{"compound": "MnAl", "space_group": "P4/mmm, tetragonal", "system": "(001) in-plane biaxial strain of +2.4%", "method": "PBEsol", "remark": "not the ground state", "ε_zz (z normal to the (001) plane) [%]": -2.986}